Cu2 Ga1 In1 Te4 (space group I-4, No. 82), (110) biaxial strain, ε = +0.75% / DFT (PBEsol) / strain energy E_s 0.966 meV per atom / avg. in-plane stress (+ = tension) 0.729 GPa
theta-aluminium oxide (space group C2/m, No. 12) / MS2 / computed band gap 5.1 eV; vs expt.: band gap 7.4 eV (θ)
Nb1 S4 Y1 (space group P2/c, No. 13) / OFR2 / harmonic mean of the directional hole effective masses 0.463 m_e
C2 Ta1 W1 (space group P-3m1, No. 164) / DFT (r2SCAN) / mean density of states in a window of roughly ±0.4 eV centred on E_F 0.390 states/eV per atom
InAl3P3Sb (space group P3m1) / r2SCAN+rVV10 / V/N 24 Å3/atom
Na4AuCl3 (space group Pm-3m) / DFT (PBEsol) / E_form -1.3 eV/atom
Pb5S2Se2Te (space group R3m) / DFT (PBEsol) / lattice parameter along the a axis 4.305 Å / length of lattice vector c 52.70 Å / crystallographic density D_x 8.161 g cm⁻³ / mean NN distance 3.019 Å
C1 Nb1 Ru1 (space group P3m1, No. 156) / DFT (PBEsol) / min. optical phonon freq. at Γ (imag. as negative) 185.8 cm^-1
Ga2BSb3 (space group Imm2) / PET-MAD-S 1.6 (machine-learned potential) / V/N 25 Å3/atom
Zn3CdSSe2Te (space group P1), +1.6% uniaxial strain along [001] / r2SCAN0 / computed band gap 2.9 eV
Au2 Ba1 Ga1 Ge1 (space group I-4m2, No. 119), (110) plane strained biaxially by -2.25%, remaining dimensions unchanged / DFT (PBEsol) (remark: without LO-TO splitting) / top zone-centre optical mode 191 cm^-1
Ga4AlN5 (space group I-4m2), at 2 GPa / DFT (PBEsol) / V/N 11 Å3/atom
Hg1 Mg2 O3 (space group Cmcm, No. 63) / DFT (PBEsol) / mean density of states in a window of roughly ±0.4 eV centred on E_F 0.061 states/eV per atom / arithmetic mean of the Voigt and Reuss shear moduli 54.05 GPa / Young's modulus E in the Hill approximation 144.0 GPa / Poisson's ratio from the Hill-averaged bulk and shear moduli 0.332 / longitudinal wave speed c_L in a polycrystal 5.453 km/s / transverse sound velocity v_t of the polycrystalline aggregate 2.735 km/s
Nb1 Pd2 (space group Immm, No. 71), (100) biaxial strain, ε = -2% / DFT (r2SCAN) / mean density of states in a window of roughly ±0.2 eV centred on E_F 0.578 states/eV per atom / avg. Fermi velocity v_F 5.339 10⁵ m/s / strain energy E_s 13.29 meV per atom / avg. in-plane stress (+ = tension) -6.563 GPa
Au1 Li1 Nb1 (space group Cmme, No. 67) / DFT (PBEsol) / E_form -0.2 eV/atom
Al4 Ba2 Ge1 Si3 (space group P-4m2, No. 115) / SG4 / min. optical phonon freq. at Γ (imag. as negative) 67.32 cm^-1